{"formula": "Sc3SiSe2", "sg": "C2/c, no. 15", "case": "(010) facet, 5.7 Å thin film", "xc": "DFT-PBEsol", "surface energy [J/m²]": 1.59}
{"formula": "MgRuAs (magnesium ruthenium arsenide)", "sg": "Pnma, no. 62", "case": "neutral missing As atom, supercell size: 24 atoms", "xc": "r2SCAN+SOC", "density of states within about 0.4 eV of the Fermi energy [states/eV per atom]": 0.439}
{"formula": "Zn3Al2Te6 (zinc aluminum telluride)", "sg": "R3, no. 146", "case": "neutral Zn self-interstitial, relative to the pure elements, supercell of 33 atoms", "xc": "PET-MAD-S 1.6 (machine-learned potential)", "formation energy E_f [eV]": 1.05}
{"formula": "InGa5P6", "sg": "Pmm2", "case": "neutral P vacancy (site 1 of 4), 24-atom cell", "xc": "WC", "calculated energy gap between occupied and unoccupied states [eV]": 0.000}
{"formula": "Mg6S5Se", "sg": "C222, no. 21", "xc": "PBEsol0", "calculated Eg [eV]": 4.82}
{"formula": "Sc4ZrRh intermetallic", "sg": "C2/m, no. 12", "case": "(110) facet, 6.3 Å thin film", "xc": "DFT (r2SCAN)", "surface energy [J/m²]": 1.55}
{"formula": "LaYAg2", "sg": "Fm-3m", "case": "(110) surface, 7.8 Å film", "xc": "SOGGA", "remark": "doubtful: it includes the strain energy of another functional's geometry", "surface energy [J/m²]": 1.02}
{"formula": "Mg3Zn3Se5O", "sg": "R32, no. 155", "xc": "DFT (r2SCAN)", "ρ_calc [g/cm^3]": 4.363, "average nearest-neighbour interatomic distance [angstrom]": 2.344, "a-axis lattice constant [angstrom]": 7.296, "lattice parameter c [angstrom]": 16.84, "average nearest-neighbor distance around O (CN = 5) [angstrom]": 2.226, "average nearest-neighbor distance around Se (CN = 5) [angstrom]": 2.678}
{"formula": "rhombohedral graphite (C)", "sg": "R-3m, no. 166", "xc": "HSE12s", "calculated energy gap between occupied and unoccupied states [eV]": 0.025}
{"formula": "WPt3Cu2", "sg": "P4/mmm", "case": "(110) surface, 3.9 Å film", "xc": "EAM (force field)", "surface energy [J/m²]": 2.39}
{"formula": "LaPdGaAl intermetallic", "sg": "R3m, no. 160", "case": "(11-20) facet, 6.4 Å thin film", "xc": "PET-OMAD-S (machine-learned potential)", "surface energy [J/m²]": 1.18}
{"formula": "CuAlF6 (copper aluminum fluoride)", "sg": "R-3, no. 148", "case": "(11-20) facet, 4.8 Å thin film", "xc": "hybrid DFT (HSE06)", "magnetic moment [μB per atom]": 0.00}